First-principles data

gaseous AlEt3, name: triethylaluminium; binary-encounter-Bethe (BEB) theory on G0W0 levels//ωB97X-D3(BJ) (remark: not checked against measurements); total electron-impact ionization cross section at 10 eV 0.201 Å²; total electron-impact ionization cross section at 12 eV 0.868 Å²; total electron-impact ionization cross section at 15 eV 3.35 Å²; total electron-impact ionization cross section at 20 eV 8.70 Å²; total electron-impact ionization cross section at 30 eV 16.0 Å²; total electron-impact ionization cross section at 50 eV 21.4 Å²
gaseous Ga(NHMe), name: (methylamido)gallium; binary-encounter-Bethe (BEB) theory on G0W0 levels//ωB97X-D3(BJ) (remark: not checked against measurements); total electron-impact ionization cross section at 10 eV 0.424 Å²; total electron-impact ionization cross section at 12 eV 1.10 Å²; total electron-impact ionization cross section at 15 eV 2.16 Å²; total electron-impact ionization cross section at 20 eV 4.16 Å²; total electron-impact ionization cross section at 30 eV 6.82 Å²; total electron-impact ionization cross section at 50 eV 8.96 Å²
gaseous GaMe2(CH2Ph), name: (benzyl)dimethylgallium; binary-encounter-Bethe (BEB) theory on G0W0 levels//ωB97X-D3(BJ) (remark: not checked against measurements); total electron-impact ionization cross section at 10 eV 0.566 Å²; total electron-impact ionization cross section at 12 eV 1.79 Å²; total electron-impact ionization cross section at 15 eV 4.72 Å²; total electron-impact ionization cross section at 20 eV 10.7 Å²; total electron-impact ionization cross section at 30 eV 19.2 Å²; total electron-impact ionization cross section at 50 eV 25.7 Å²
gaseous SiH(NH2), name: amidohydridosilicon; binary-encounter-Bethe (BEB) theory on G0W0 levels//ωB97X-D3(BJ) (remark: not checked against measurements); total electron-impact ionization cross section at 10 eV 0.284 Å²; total electron-impact ionization cross section at 12 eV 0.892 Å²; total electron-impact ionization cross section at 15 eV 1.97 Å²; total electron-impact ionization cross section at 20 eV 3.57 Å²; total electron-impact ionization cross section at 30 eV 5.61 Å²; total electron-impact ionization cross section at 50 eV 6.93 Å²
gaseous AlH2(NMe2), name: (dimethylamido)dihydridoaluminium; binary-encounter-Bethe (BEB) theory on G0W0 levels//ωB97X-D3(BJ) (remark: not checked against measurements); total electron-impact ionization cross section at 10 eV 0.183 Å²; total electron-impact ionization cross section at 12 eV 0.635 Å²; total electron-impact ionization cross section at 15 eV 2.03 Å²; total electron-impact ionization cross section at 20 eV 5.01 Å²; total electron-impact ionization cross section at 30 eV 9.06 Å²; total electron-impact ionization cross section at 50 eV 12.0 Å²
gaseous TiCl3(Me-amd), name: trichloro(N,N'-dimethylacetamidinato)titanium; binary-encounter-Bethe (BEB) theory on G0W0 levels//ωB97X-D3(BJ) (remark: not checked against measurements); total electron-impact ionization cross section at 10 eV 0.121 Å²; total electron-impact ionization cross section at 12 eV 0.949 Å²; total electron-impact ionization cross section at 15 eV 4.46 Å²; total electron-impact ionization cross section at 20 eV 11.1 Å²; total electron-impact ionization cross section at 30 eV 20.3 Å²; total electron-impact ionization cross section at 50 eV 27.7 Å²
gaseous PHF, name: fluorohydridophosphorus; binary-encounter-Bethe (BEB) theory on G0W0 levels//ωB97X-D3(BJ) (remark: not checked against measurements); total electron-impact ionization cross section at 10 eV 0.0381 Å²; total electron-impact ionization cross section at 12 eV 0.240 Å²; total electron-impact ionization cross section at 15 eV 0.760 Å²; total electron-impact ionization cross section at 20 eV 1.69 Å²; total electron-impact ionization cross section at 30 eV 3.22 Å²; total electron-impact ionization cross section at 50 eV 4.50 Å²
gaseous Zr(iPr)(OMe)3, name: isopropyltrimethoxozirconium; binary-encounter-Bethe (BEB) theory on G0W0 levels//ωB97X-D3(BJ) (remark: not checked against measurements); total electron-impact ionization cross section at 10 eV 0.389 Å²; total electron-impact ionization cross section at 12 eV 1.57 Å²; total electron-impact ionization cross section at 15 eV 4.40 Å²; total electron-impact ionization cross section at 20 eV 10.8 Å²; total electron-impact ionization cross section at 30 eV 19.9 Å²; total electron-impact ionization cross section at 50 eV 27.5 Å²